Calculated properties

PBEsol predicts that rhombohedral Mg3Zn4Se7 (R3) has a formation energy of -0.89 eV per atom. HSE12s gives cubic iron monosilicide (FeSi) (Pm-3m) (-1% isotropic strain within the (110) plane) a lowest optical phonon at the zone centre (negative if imaginary) of 314.4 cm⁻¹. PET-MAD-S 1.6 (machine-learned potential) gives tetragonal BaAuSeF (P4/nmm) a lowest optical phonon at the zone centre (negative if imaginary) of -57.83 cm⁻¹. PBEsol gives tetragonal BaEu4La (P4/mmm) a volume of 39.7 Å³ per atom.